First-principles data

Calculations on IrCl(CO)3* → Ir(CO)3* + Cl* on Si-terminated IrSi(011) (b < a < c) with 7.6 I nm⁻² preadsorbed (slab cell with a surface area of 1.57 nm²) with rev-vdW-DF2 (remark: the saddle has no imaginary mode on a rigid slab; the layer rearranges into a higher form than its reference, and a lower one may exist) yield an iridium-chlorine distance in the activated complex (bond being broken) of 2.74 angstrom, a total net Bader charge of the adsorbed species in the TS geometry of -1.21 e and a zero-point vibrational energy correction to the forward reaction barrier of -0.02 eV.